Computed values

| crystal | system | functional | remark | result |
|---|---|---|---|---|
| clean Si(100) p(2×2) with buckled dimers | reaction SiH(NMe2)3 → SiH(NMe2)2* + NMe2* (dissociative adsorption), 1.18 nm² cell | r2SCAN+rVV10 | - | change in the slab's outward dipole per supercell on going from the initial surface to the saddle point 1.16 e Å; Hirshfeld charge at the TS geometry of the N atom taking part in the reaction -0.10 e |
| α-cristobalite SiO2(101) with a single-silanol surface concentration of 4.9 × 10¹⁴ cm⁻² | reaction O-H* + AlBr3 → O-AlBr2* + HBr (first ligand exchange), 1.63 nm² cell | r2SCAN+rVV10 | - | μ_after − μ_before for the surface in this step (per cell, outward component, without any gaseous product) -0.33 e Å |
| amorphous Si3N4 with 4.3 NH2 and 4.3 NH per nm² | etch step (*N)2(*NH)SiF + HF(g) → (*N)(*NH)SiF2 + *NH (HF breaking the Si-N back bond (to *N), with a neighbouring group of the surface as the proton's relay), at the Si that starts bonded to F at 1.61, N at 1.70, N at 1.78 and N at 1.82 Å, whose 1.82 Å bond breaks, 1.16 nm² cell | r2SCAN+rVV10 | its edge-sharing tetrahedra may be unusually reactive; one patch of a glass that a learned potential made; one site of one small amorphous model; the surface is metastable, as it has a lower form | outward supercell dipole with surface-bound products minus that of the starting surface -0.15 e Å |
| hydroxylated monoclinic ZrO2(001), with 7.5 bridging OH per nm² | reaction O-Ta(NMe2)4* + H2O → O-Ta(NMe2)3(OH)* + HNMe2 (co-reactant's ligand exchange; following O-H* + Ta(NMe2)5 → O-Ta(NMe2)4* + HNMe2; the grafted Ta is bonded to two O of the surface), 1.07 nm² cell | r2SCAN+rVV10 | the saddle covers only a later part of the step | change in the slab's outward dipole per supercell on going from the initial surface to the saddle point 0.18 e Å |
| bare HfO2(-111) (monoclinic) | reaction BCl3 → BCl2* + Cl* (dissociative adsorption), 1.31 nm² cell | r2SCAN+rVV10 | - | change in the supercell dipole normal to the surface (positive outward), products adsorbed vs. before the step -0.35 e Å |